Simulation summary

Ni2CaSr3O6 (space group Cm) by r2SCAN -> maximum spin magnetic moment on a single atom 1.520 μ_B
AuInO (space group P4/mmm) by PBE -> electronic density of states near the Fermi level (within about 0.2 eV) 0.342 states/eV per atom, average Fermi velocity 6.166 10⁵ m/s
SnPb2O3 (space group P2_1/m) by rev-vdW-DF2 -> a-axis length 4.996 Å, lattice parameter b 3.973 Å, c lattice constant 11.88 Å, mass density 8.183 g cm⁻³, mean nearest-neighbour distance 2.265 Å, lattice parameter β (conventional cell) 90.69 deg
Nb5Ti (space group P2/m) by PBE -> electronic density of states near the Fermi level (within about 0.2 eV) 1.456 states/eV per atom
MgSrS2 (space group R-3m) by PBE -> elastic constant C13 36.16 GPa, elastic constant C33 109.2 GPa, elastic constant C44 37.05 GPa
Co2ZnGe (space group Fm-3m) by MACE-MPA-0 (machine-learned potential) -> formation enthalpy -0.14 eV atom⁻¹
PbTa4C4Sn (space group P3m1) by MACE-MPA-0 (machine-learned potential) -> K0 120 GPa
NbBiLi2O6 (space group R-3), +1% equibiaxial strain in (0001) by PBE -> V/N 11.7 Å³/atom